According to r²SCAN, V2SnC MAX phase [P63/mmc] (no spin) has a rigidity modulus of 79.8 GPa and an E-modulus of 203 GPa. According to r²SCAN, rhombohedral CaCoTi(PO4)3 [R3c] has a rigidity modulus of 56 GPa and an E-modulus of 147 GPa. According to r²SCAN, rhombohedral In2Se2S [R3m] has a rigidity modulus of 13 GPa and an E-modulus of 34 GPa. According to r²SCAN+rVV10, Tl2TeO3 [P21/c] has a rigidity modulus of 13 GPa and an E-modulus of 34 GPa. At the r²SCAN level, monoclinic C12TeF10 [P2_1] shows a rigidity modulus of 3 GPa and an E-modulus of 7 GPa. At the r²SCAN level, monoclinic Hf2MnSi2 [C2/m] shows a rigidity modulus of 96 GPa and an E-modulus of 234 GPa. At the r²SCAN+rVV10 level, brannerite-type CoV2O6 shows a rigidity modulus of 50 GPa and an E-modulus of 126 GPa. At the r²SCAN+rVV10 level, triclinic IrTa9S20 [P-1] shows a rigidity modulus of 31 GPa and an E-modulus of 75 GPa. According to r²SCAN, monoclinic Fe2Co5 [C2/m] has a rigidity modulus of 113 GPa and an E-modulus of 285 GPa. According to r²SCAN, rhombohedral RbBiTe2 [R-3m] has a rigidity modulus of 16 GPa and an E-modulus of 40 GPa. According to r²SCAN+rVV10, monoclinic CuC3N7H2 [P2_1/c] has a rigidity modulus of 20 GPa and an E-modulus of 51 GPa. According to r²SCAN, monoclinic KNdPdO3 [C2/m] has a rigidity modulus of 46 GPa and an E-modulus of 117 GPa. At the r²SCAN level, antiperovskite Sc3InB shows a rigidity modulus of 61 GPa and an E-modulus of 147 GPa. At the r²SCAN level, Ca2Pd6Be [Fm-3m] shows a rigidity modulus of 33 GPa and an E-modulus of 90 GPa. At the r²SCAN level, cubic Ca4Os6O19 [I23] shows a rigidity modulus of 50 GPa and an E-modulus of 133 GPa. According to r²SCAN, orthorhombic HoNi5Ga7 [Imm2] has a rigidity modulus of 73 GPa and an E-modulus of 187 GPa. At the r²SCAN level, orthorhombic ScPtSi2 [Pnma] shows a rigidity modulus of 68 GPa and an E-modulus of 176 GPa. At the r²SCAN level, hexagonal VGe2 [P6_222] shows a rigidity modulus of 114 GPa and an E-modulus of 271 GPa. At the r²SCAN+rVV10 level, Cs8Au8CrI15Br8 [P1] shows a rigidity modulus of 7 GPa and an E-modulus of 18 GPa. According to r²SCAN+rVV10, tetragonal TbZrSb [I4/mmm] has a rigidity modulus of 45 GPa and an E-modulus of 116 GPa. According to r²SCAN, Y3Si6N11 [P4bm] has a rigidity modulus of 102 GPa and an E-modulus of 251 GPa. At the r²SCAN+rVV10 level, rhombohedral CuAlP2S6 [R3] shows a rigidity modulus of 23 GPa and an E-modulus of 57 GPa. According to r²SCAN, hexagonal TiMn6Ge6 [P6/mmm] has a rigidity modulus of 99 GPa and an E-modulus of 240 GPa. At the r²SCAN level, Ag2ZnAl [Pmm2] shows a rigidity modulus of 26 GPa and an E-modulus of 73 GPa.